Simulation summary

PbO2 (Pnma), -1.5% biaxial strain in the (010) plane | r2SCAN | theoretical band gap E$_{g}$: 0.00 eV [expt.: unstrained PbO2 (β, P42/mnm): optical gap 1.7 eV]